Simulation summary

spinel MgRh2O4, temperature: 300, mass of: Rh, mass: 27.0 by Boltzmann equation in r2SCAN, with Rh's mass set to 27 → off-diagonal share of the phonon thermal conductivity at 300 K from r2SCAN Boltzmann transport with one atomic species assigned a different mass 1.29 %, four-phonon contribution to the total scattering rate of heat-carrying phonons at 300 K with one element's mass modified (BTE, r2SCAN) 2.5 %, phonon MFP at 50% κL accumulation at 300 K from the r2SCAN BTE with the atomic mass of one element modified 129.1 nm, a-axis lattice thermal conductivity κ_lat at 300 K with mass substitution on one element (r2SCAN, phonon BTE) 55.12 W m⁻¹ K⁻¹, κL along b at 300 K (r2SCAN, phonon BTE, modified mass for one element) 55.12 W m⁻¹ K⁻¹, κL along c at 300 K (r2SCAN BTE, mass of one atomic species changed) 55.12 W m⁻¹ K⁻¹
sulvanite-type copper vanadium telluride (space group P-43m), temperature: 300, mass of: V, mass: 180.9 by Boltzmann equation in r2SCAN+rVV10, with V's mass set to 180.9 → off-diagonal share of the phonon thermal conductivity at 300 K from r2SCAN Boltzmann transport with one atomic species assigned a different mass 0.80 %, four-phonon contribution to the total scattering rate of heat-carrying phonons at 300 K with one element's mass modified (BTE, r2SCAN) 8.9 %, phonon MFP at 50% κL accumulation at 300 K from the r2SCAN BTE with the atomic mass of one element modified 90.7 nm, a-axis lattice thermal conductivity κ_lat at 300 K with mass substitution on one element (r2SCAN, phonon BTE) 5.78 W m⁻¹ K⁻¹, κL along b at 300 K (r2SCAN, phonon BTE, modified mass for one element) 5.78 W m⁻¹ K⁻¹, κL along c at 300 K (r2SCAN BTE, mass of one atomic species changed) 5.78 W m⁻¹ K⁻¹
tetragonal Zn2SbI (space group I-42d), temperature: 300, mass of: I, mass: 35.5 by Boltzmann equation in r2SCAN+rVV10, with I's mass set to 35.5 → off-diagonal share of the phonon thermal conductivity at 300 K from r2SCAN Boltzmann transport with one atomic species assigned a different mass 16.75 %, four-phonon contribution to the total scattering rate of heat-carrying phonons at 300 K with one element's mass modified (BTE, r2SCAN) 26.7 %, phonon MFP at 50% κL accumulation at 300 K from the r2SCAN BTE with the atomic mass of one element modified 26.3 nm, a-axis lattice thermal conductivity κ_lat at 300 K with mass substitution on one element (r2SCAN, phonon BTE) 0.88 W m⁻¹ K⁻¹, κL along b at 300 K (r2SCAN, phonon BTE, modified mass for one element) 0.88 W m⁻¹ K⁻¹, κL along c at 300 K (r2SCAN BTE, mass of one atomic species changed) 0.97 W m⁻¹ K⁻¹
orthorhombic ZnGa2GeN4 (space group Pmn2_1), temperature: 300, mass of: Ga, mass: 27.0 by Boltzmann equation in r2SCAN, with Ga's mass set to 27 → off-diagonal share of the phonon thermal conductivity at 300 K from r2SCAN Boltzmann transport with one atomic species assigned a different mass 0.24 %, four-phonon contribution to the total scattering rate of heat-carrying phonons at 300 K with one element's mass modified (BTE, r2SCAN) 2.8 %, phonon MFP at 50% κL accumulation at 300 K from the r2SCAN BTE with the atomic mass of one element modified 693.0 nm, a-axis lattice thermal conductivity κ_lat at 300 K with mass substitution on one element (r2SCAN, phonon BTE) 72.76 W m⁻¹ K⁻¹, κL along b at 300 K (r2SCAN, phonon BTE, modified mass for one element) 63.25 W m⁻¹ K⁻¹, κL along c at 300 K (r2SCAN BTE, mass of one atomic species changed) 75.79 W m⁻¹ K⁻¹
trigonal MgZnO2 (space group P3m1), temperature: 300, mass of: Mg, mass: 65.4 by Boltzmann equation in r2SCAN, with Mg's mass set to 65.4 → off-diagonal share of the phonon thermal conductivity at 300 K from r2SCAN Boltzmann transport with one atomic species assigned a different mass 0.19 %, four-phonon contribution to the total scattering rate of heat-carrying phonons at 300 K with one element's mass modified (BTE, r2SCAN) 8.1 %, phonon MFP at 50% κL accumulation at 300 K from the r2SCAN BTE with the atomic mass of one element modified 103.5 nm, a-axis lattice thermal conductivity κ_lat at 300 K with mass substitution on one element (r2SCAN, phonon BTE) 49.88 W m⁻¹ K⁻¹, κL along b at 300 K (r2SCAN, phonon BTE, modified mass for one element) 49.88 W m⁻¹ K⁻¹, κL along c at 300 K (r2SCAN BTE, mass of one atomic species changed) 45.92 W m⁻¹ K⁻¹
cubic CeNiPb (space group F-43m), temperature: 300, mass of: Ni, mass: 75.0 by Boltzmann equation in r2SCAN, with Ni's mass set to 75 → off-diagonal share of the phonon thermal conductivity at 300 K from r2SCAN Boltzmann transport with one atomic species assigned a different mass 1.20 %, four-phonon contribution to the total scattering rate of heat-carrying phonons at 300 K with one element's mass modified (BTE, r2SCAN) 12.6 %, phonon MFP at 50% κL accumulation at 300 K from the r2SCAN BTE with the atomic mass of one element modified 29.8 nm, a-axis lattice thermal conductivity κ_lat at 300 K with mass substitution on one element (r2SCAN, phonon BTE) 7.22 W m⁻¹ K⁻¹, κL along b at 300 K (r2SCAN, phonon BTE, modified mass for one element) 7.22 W m⁻¹ K⁻¹, κL along c at 300 K (r2SCAN BTE, mass of one atomic species changed) 7.22 W m⁻¹ K⁻¹
CoAl3O6 (space group R3), temperature: 300, grain: 20, mass of: Co, mass: 27.0 by Boltzmann equation in r2SCAN, with Co's mass set to 27 → off-diagonal share of the phonon thermal conductivity at 300 K from r2SCAN Boltzmann transport with one atomic species assigned a different mass 0.87 %, four-phonon contribution to the total scattering rate of heat-carrying phonons at 300 K with one element's mass modified (BTE, r2SCAN) 2.3 %, phonon MFP at 50% κL accumulation at 300 K from the r2SCAN BTE with the atomic mass of one element modified 65.7 nm, a-axis lattice thermal conductivity κ_lat at 300 K with mass substitution on one element (r2SCAN, phonon BTE) 36.70 W m⁻¹ K⁻¹, κL along b at 300 K (r2SCAN, phonon BTE, modified mass for one element) 36.70 W m⁻¹ K⁻¹, κL along c at 300 K (r2SCAN BTE, mass of one atomic species changed) 39.58 W m⁻¹ K⁻¹
monoclinic BaSr2Nb4O8Te (space group P2_1/m), temperature: 300, mass of: Ba, mass: 40.1 by Boltzmann equation in r2SCAN, with Ba's mass set to 40.1 → off-diagonal share of the phonon thermal conductivity at 300 K from r2SCAN Boltzmann transport with one atomic species assigned a different mass 4.29 %, four-phonon contribution to the total scattering rate of heat-carrying phonons at 300 K with one element's mass modified (BTE, r2SCAN) 5.6 %, phonon MFP at 50% κL accumulation at 300 K from the r2SCAN BTE with the atomic mass of one element modified 16.4 nm, a-axis lattice thermal conductivity κ_lat at 300 K with mass substitution on one element (r2SCAN, phonon BTE) 9.61 W m⁻¹ K⁻¹, κL along b at 300 K (r2SCAN, phonon BTE, modified mass for one element) 10.15 W m⁻¹ K⁻¹, κL along c at 300 K (r2SCAN BTE, mass of one atomic species changed) 1.75 W m⁻¹ K⁻¹